Calculated properties

* RuSi in Pm-3m, in shear on (001) along [100], other stresses relaxed: r²SCAN (remark: not checked against measurements; in r2SCAN an instability sets in before the peak) engineering shear strain γm corresponding to the stress maximum 31.5 %
* cubic Mo3Al in Pm-3n, Cr3Si-type, (001)[010] shear, other stress components relaxed: RPBE (remark: not checked against measurements) engineering shear strain γm corresponding to the stress maximum 31.5 %
* cubic AlN in F-43m, (111)[-1-12] shear loading, all other σij = 0: r²SCAN (remark: not checked against measurements; in r2SCAN an instability sets in before the peak) engineering shear strain γm corresponding to the stress maximum 35 %
* hexagonal Ti2AlN in P63/mmc, MAX phase, (0001)[1-100] shear, other stresses relaxed: RPBE (remark: not checked against measurements) engineering shear strain γm corresponding to the stress maximum 12.7 %
* tetragonal MgF2 in P42/mnm, rutile-type structure, shear on (110) along [001], other stresses relaxed: r²SCAN (remark: not checked against measurements) engineering shear strain γm corresponding to the stress maximum 24.5 %